DFT results

amorphous 1:1:2 indium-gallium-zinc oxide, H atom (neighbours Zn at 1.65 Å (which has 3 O), Zn at 1.67 Å (3 O); nearest O at 2.88 and 2.96 Å) at an O vacancy holding one H (charge -1; as H on metal; the missing O was bonded to 1 In and 2 Zn; nearest metals Zn at 1.9 Å, Zn at 2.3 Å, Zn at 2.9 Å, In at 2.9 Å and Zn at 3.3 Å) by r2SCAN (remark: such values missed their lab check, which had only other elements; a learned potential made the glass; it may ionize in a larger cell; metals trap two of the electrons, and in HSE06 such forms are almost never as stable as charge +1; includes a lasting rearrangement of the glass; the sign means little, as η is near 1) -> nuclear quadrupole coupling constant C_Q of ²H -0.046 MHz, asymmetry parameter η of the electric field gradient tensor 0.97
amorphous In-Zn mixed oxide with a molar In-to-Zn ratio of 1:1, H atom (of a hydroxyl; nearest O at 1.005 and 1.72 Å; its O has In at 2.09 Å (which has 5 O), Zn at 2.21 Å (5 O), In at 2.24 Å (6 O)) at interstitial H (charge +1; as a hydroxyl; nearest metals In at 2.5 Å, In at 2.7 Å, In at 2.7 Å, Zn at 2.8 Å and Zn at 2.9 Å) by r2SCAN (remark: such values missed their lab check, which had only other elements; a learned potential made the glass; includes a lasting rearrangement of the glass) -> nuclear quadrupole coupling constant C_Q of ²H 0.185 MHz, asymmetry parameter η of the electric field gradient tensor 0.12
amorphous InGaZnO4 quenched at 3 K/ps, H atom (of a hydroxyl; nearest O at 0.974 and 2.02 Å; its O has Ga at 1.88 Å (which has 4 O), Zn at 2.09 Å (4 O), Zn at 2.39 Å (4 O)) at interstitial H (charge +1; as a hydroxyl; nearest metals Zn at 2.6 Å, Ga at 2.6 Å, Zn at 2.7 Å, In at 2.8 Å and In at 3.2 Å) by HSE06 on r²SCAN geometries (remark: such values missed their lab check, which had only other elements; a learned potential made the glass; includes a lasting rearrangement of the glass) -> nuclear quadrupole coupling constant C_Q of ²H 0.271 MHz, asymmetry parameter η of the electric field gradient tensor 0.02
amorphous 1:3:2 indium-gallium-zinc oxide, H atom (neighbours Ga at 1.54 Å (which has 3 O), Zn at 2.07 Å (3 O); nearest O at 2.51 and 2.60 Å) at an O vacancy holding two H (charge 0; as two H on metals; the missing O was bonded to 1 In, 1 Ga and 2 Zn; nearest metals Zn at 1.7 Å, Ga at 1.9 Å, Zn at 2.3 Å, In at 2.4 Å and Zn at 3.5 Å) by LAK on r²SCAN geometries (remark: such values missed their lab check, which had only other elements; a learned potential made the glass) -> nuclear quadrupole coupling constant C_Q of ²H 0.084 MHz, asymmetry parameter η of the electric field gradient tensor 0.16
amorphous In-Ga-Zn oxide (In:Ga:Zn = 1:3:6), H atom (of a hydroxyl; nearest O at 0.969 and 2.17 Å; its O has Ga at 1.89 Å (which has 4 O), Zn at 2.00 Å (4 O)) at interstitial H (charge +1; as a hydroxyl; nearest metals Ga at 2.4 Å, Zn at 2.4 Å, Ga at 2.6 Å, In at 2.9 Å and Ga at 3.1 Å) by LAK on r²SCAN geometries (remark: such values missed their lab check, which had only other elements; a learned potential made the glass) -> nuclear quadrupole coupling constant C_Q of ²H 0.283 MHz, asymmetry parameter η of the electric field gradient tensor 0.06
amorphous 2:1:1 indium-gallium-zinc oxide, H atom (of a hydroxyl; nearest O at 0.980 and 1.88 Å; its O has Ga at 2.06 Å (which has 5 O), In at 2.12 Å (5 O), Zn at 2.21 Å (4 O)) at interstitial H (charge -1; as a hydroxyl; nearest metals In at 2.5 Å, Zn at 2.6 Å, Ga at 2.6 Å, In at 2.6 Å and In at 3.0 Å) by LAK on r²SCAN geometries (remark: such values missed their lab check, which had only other elements; a learned potential made the glass; it may ionize in a larger cell; metals trap two of the electrons, and in HSE06 such forms are almost never as stable as charge +1; includes a lasting rearrangement of the glass) -> nuclear quadrupole coupling constant C_Q of ²H 0.249 MHz, asymmetry parameter η of the electric field gradient tensor 0.01
amorphous In-Ga mixed oxide with a molar In-to-Ga ratio of 1:5, H atom (neighbours Ga at 1.74 Å (which has 4 O), In at 1.95 Å (5 O); nearest O at 2.43 and 2.58 Å) at interstitial H (charge -1; as H on metal; nearest metals Ga at 1.7 Å, In at 2.0 Å, Ga at 3.1 Å, Ga at 3.2 Å and Ga at 3.2 Å) by r2SCAN (remark: such values missed their lab check, which had only other elements; a learned potential made the glass; usually not the lowest form at this charge; includes a lasting rearrangement of the glass) -> nuclear quadrupole coupling constant C_Q of ²H 0.045 MHz, asymmetry parameter η of the electric field gradient tensor 0.52
amorphous In-Ga-Zn oxide (In:Ga:Zn = 3:1:2), H atom (neighbours Zn at 1.63 Å (which has 3 O), In at 1.90 Å (5 O); nearest O at 2.58 and 2.66 Å) at an O vacancy holding two H (charge 0; as two H on metals; the missing O was bonded to 1 In, 1 Ga and 2 Zn; nearest metals Zn at 1.9 Å, Ga at 1.9 Å, Zn at 2.2 Å, In at 2.8 Å and Ga at 3.4 Å) by HSE06 on r²SCAN geometries (remark: such values missed their lab check, which had only other elements; a learned potential made the glass) -> nuclear quadrupole coupling constant C_Q of ²H 0.091 MHz, asymmetry parameter η of the electric field gradient tensor 0.04
amorphous Ga-Zn oxide (Ga:Zn = 1:5), H atom (of a hydroxyl; nearest O at 1.003 and 1.71 Å; its O has Zn at 1.94 Å (which has 4 O), Zn at 2.05 Å (4 O), Zn at 2.07 Å (4 O)) at interstitial H (charge +1; as a hydroxyl; nearest metals Zn at 2.4 Å, Zn at 2.4 Å, Zn at 2.6 Å, Zn at 2.8 Å and Zn at 2.8 Å) by r2SCAN (remark: such values missed their lab check, which had only other elements; a learned potential made the glass; includes a lasting rearrangement of the glass) -> nuclear quadrupole coupling constant C_Q of ²H 0.187 MHz, asymmetry parameter η of the electric field gradient tensor 0.06
amorphous In-Ga mixed oxide with a molar In-to-Ga ratio of 2:1, H atom (neighbours Ga at 1.62 Å (which has 4 O), In at 2.17 Å (5 O); nearest O at 2.46 and 2.49 Å; H at 2.28 Å) at an O vacancy holding two H (charge 0; as two H on metals; the missing O was bonded to 3 In and 1 Ga; nearest metals Ga at 1.9 Å, In at 2.2 Å, In at 2.3 Å, In at 2.5 Å and In at 3.4 Å) by HSE06 on r²SCAN geometries (remark: such values missed their lab check, which had only other elements; a learned potential made the glass) -> nuclear quadrupole coupling constant C_Q of ²H 0.056 MHz, asymmetry parameter η of the electric field gradient tensor 0.45
amorphous In-Ga mixed oxide with a molar In-to-Ga ratio of 3:1, H atom (of a hydroxyl; nearest O at 0.984 and 1.92 Å; its O has In at 2.12 Å (which has 5 O), In at 2.23 Å (6 O), In at 2.25 Å (6 O)) at interstitial H (charge -1; as a hydroxyl; nearest metals In at 2.6 Å, In at 2.6 Å, In at 2.6 Å, In at 2.8 Å and In at 3.1 Å) by LAK on r²SCAN geometries (remark: such values missed their lab check, which had only other elements; a learned potential made the glass; it may ionize in a larger cell; metals trap two of the electrons, and in HSE06 such forms are almost never as stable as charge +1; includes a lasting rearrangement of the glass) -> nuclear quadrupole coupling constant C_Q of ²H 0.235 MHz, asymmetry parameter η of the electric field gradient tensor 0.03
amorphous 4:2:3 indium-gallium-zinc oxide, H atom (of a hydroxyl; nearest O at 0.971 and 2.35 Å; its O has In at 2.30 Å (which has 6 O), In at 2.33 Å (5 O), In at 2.33 Å (5 O)) at interstitial H (charge -1; as a hydroxyl; nearest metals Zn at 2.5 Å, In at 2.7 Å, In at 2.7 Å, In at 2.9 Å and Ga at 3.1 Å) by r2SCAN (remark: such values missed their lab check, which had only other elements; a learned potential made the glass; it may ionize in a larger cell; metals trap two of the electrons, and in HSE06 such forms are almost never as stable as charge +1) -> nuclear quadrupole coupling constant C_Q of ²H 0.285 MHz, asymmetry parameter η of the electric field gradient tensor 0.01